compound, symmetry, system, method, remark, result, experimental value
TaNb, Pmm2, -, PET-OMat-S (machine-learned potential), -, transverse sound velocity vt of the polycrystalline aggregate 1.243 km/s; Debye characteristic temperature from elastic data 160.0 K, "Nb0.5Ta0.5 (alloy, Im-3m): Debye temperature 261 K"
BFe3, I-42m, "biaxial ε∥ = +3%, (001) plane", HSE06 hybrid DFT, -, electronic density of states near the Fermi level (within about 0.4 eV) 0.317 states/eV per atom; electron spin polarization in an energy window around EF -36.51 %; largest local spin magnetic moment μ_spin 2.958 μB, -
Mn3CoNi4, P4/mmm, +3% biaxial strain in the (001) plane, DFT (PBEsol), -, mean atomic volume 10.8 Å3/atom, -
MnPtCoSn, F-43m, -, SOGGA11, -, net magnetic moment μ 1.36 Bohr magnetons per atom, -
Fe2RuTa, P4/mmm, -, DFT-LDA, -, electronic density of states near the Fermi level (within about 0.2 eV) 1.291 states/eV per atom; Fermi velocity averaged over the Fermi surface 3.419 10⁵ m/s; electron spin polarization in an energy window around EF -28.08 %; largest local spin magnetic moment μ_spin 0.853 μB, -
Mg3STe6Zn4, R3m, -, DFT (PBEsol), -, hole eff. mass (directional harmonic avg.) 0.330 mₑ, -
C3IrNP2Sr3, Pm, -, r2SCAN meta-GGA, doubtful: the gap is so narrow that the bands may be inverted, conduction-band effective mass 1.98 mₑ, -
Ga2Nb3W3, R32, -, DFT (PBEsol), -, mean atomic volume 15.9 Å3/atom, -